Task: estimate the DFT (r2SCAN) result for BaMg5P4 (P-3m1) (+0.75% uniaxial strain along [1-100]).
Answer: static dielectric constant ε_0 18.9

Task: estimate the DFT-PBEsol result for trigonal NaKSbH (No. 156).
Answer: static dielectric constant ε_0 13.0

Q: What does DFT-PBEsol give for BiSbO3 (Pna21)?
A: The static dielectric constant ε_0 is 30.7.

Task: estimate the DFT (r2SCAN) result for monoclinic Na2SiGeH6 (No. 6).
Answer: static dielectric constant ε_0 9.0

Task: estimate the r²SCAN+D3(BJ) result for orthorhombic SrO2 (No. 63) ((001) plane strained biaxially by +2%).
Answer: static dielectric constant ε_0 6.6

Q: What does DFT (r2SCAN) give for rhombohedral CdBaS2O8 (No. 148)?
A: The static dielectric constant ε_0 is 8.1.

Q: What does DFT-PBEsol give for orthorhombic Mg2BaSeS2 (No. 71) (-1.5% strain applied along the [001] axis)?
A: The static dielectric constant ε_0 is 15.1.

Q: What does r²SCAN+D3(BJ) give for Na2CdSiSe4 (I-42m)?
A: The static dielectric constant ε_0 is 13.1.

Task: estimate the DFT-PBEsol result for chalcopyrite InLiTe2 ((110) plane strained biaxially by +2.4%).
Answer: static dielectric constant ε_0 10.2
In the lab, unstrained InLiTe2 (tetragonal, I-42d) shows a static permittivity of 7.9.

Task: estimate the DFT-PBEsol result for rhombohedral Hf2LaNaO6 (No. 146).
Answer: static dielectric constant ε_0 35.5

Task: estimate the DFT (r2SCAN) result for PbSn2ZnS4 (Cm) (+3% biaxial strain in the (100) plane, other dimensions held).
Answer: static dielectric constant ε_0 20.2

Task: estimate the DFT (r2SCAN) result for triclinic ScSbS2 (No. 1).
Answer: static dielectric constant ε_0 16.0

Task: estimate the DFT-PBEsol result for monoclinic BiScK2Te4 (No. 10).
Answer: static dielectric constant ε_0 20.0

Q: What does DFT-PBEsol give for tetragonal NaCl2 (No. 139)?
A: The static dielectric constant ε_0 is 7.7.

Task: estimate the DFT-PBEsol result for monoclinic Cs4Si2AsP3 (No. 8).
Answer: static dielectric constant ε_0 10.6

Q: What does DFT-PBEsol give for cubic InNaCs2H6 (No. 225)?
A: The static dielectric constant ε_0 is 10.2.